Computed values

Within r2SCAN+rVV10, the band of the C-C stretch of CH3 bonded to C (mixed with the skeletal bend at C bonded to three C and Hf; one mode per cell) at the reacting site after the step O-H* + Hf(MeCp)2Me(OMe) → O-Hf(MeCp)2(OMe)* + CH4 on low-cristobalite SiO$_{2}$(101) (single-silanol coverage: 4.9 nm⁻²) (supercell cross-section 1.6 nm²) (remark: the product may have lower forms) is found to have a mean length of the stretching bonds of 1.491 Å, a Cartesian force constant between the bond's two atoms (along the bond) of 22.3 eV/Å² and a share of the named motion in the band of 34 %.